{"formula": "Pd7Ga3", "sg": "C2/m", "xc": "r2SCAN meta-GGA", "first-neighbor distance r(Pd–Ga) [Å]": 2.52}